First-principles data

| compound | symmetry | case | method | remark | surface formation energy [J m⁻²] | observed |
|---|---|---|---|---|---|---|
| ordered PdGe<sub>0.5</sub>Si<sub>0.5</sub> | Pmn2<sub>1</sub> | (100) slab, 3.5 Å film | PBE | - | 1.01 | - |
| TaNbN2 | Imm2 | (100) surface, 8.8 Å film | PBEsol | - | 3.34 | - |
| ordered W<sub>0.8</sub>Mo<sub>0.2</sub> | R-3m | (0001) slab, 4.6 Å film | PW91 | doubtful: it includes the strain energy of another functional's geometry | 3.42 | - |
| Ga<sub>4</sub>AlAs<sub>4</sub>Sb | Cm | (010) slab, 8.2 Å film | PBE | doubtful: it includes the strain energy of another functional's geometry | 0.57 | - |
| HfVO<sub>4</sub> | P2<sub>1</sub>/c | (001) slab, 10.2 Å film | PBEsol | - | 1.09 | - |
| ordered TaAs<sub>1.5</sub>P<sub>0.5</sub> | Cm | (010) slab, 10.0 Å film | PBE | doubtful: it includes the strain energy of another functional's geometry | 1.66 | - |
| cubic strontium fluoride | Fm-3m | (311) slab, 10.6 Å film | r2SCAN | - | 1.00 | SrF2 (fluorite, Fm-3m): surface energy 0.26 J/m² (controlled cleavage) |
| rocksalt sodium bromide | Fm-3m | (110) slab, 8.4 Å film | PET-MAD-S 1.6+D3(BJ) (machine-learned potential) | - | 0.42 | NaBr (Fm-3m): surface energy 0.178 J/m² ((001) face, extrapolated to 0 K, cleavage or contact angle) |
| TiNbSi4 | Pmma | (100) surface, 7.1 Å film | LDA | doubtful: it includes the strain energy of another functional's geometry | 1.89 | - |
| ScCd<sub>3</sub> | P6<sub>3</sub>/mmc | (0001) slab, 7.4 Å film | optB88-vdW | doubtful: it includes the strain energy of another functional's geometry | 1.10 | - |
| ordered Hf<sub>0.5</sub>Ti<sub>0.5</sub>C | Pmmn | (010) slab, 9.1 Å film | PBEsol | doubtful: it includes the strain energy of another functional's geometry | 1.98 | - |
| SnGeSSe | R3m | (11-20) slab, 8.0 Å film | LDA | doubtful: it includes the strain energy of another functional's geometry | 0.38 | - |
| FeB-type titanium monosilicide | - | (100) slab, 13.1 Å film | PET-OMat-S (machine-learned potential) | - | 2.27 | - |
| W2MoSi4Ge2 | C2 | (001) surface, 6.7 Å film | PBEsol | doubtful: it includes the strain energy of another functional's geometry | 1.93 | - |
| Li<sub>2</sub>LuIn | Fm-3m | (110) slab, 9.6 Å film | PBE | - | 0.92 | - |
| cubic rubidium selenide | - | (111) slab, 9.2 Å film | PBE | - | 0.14 | - |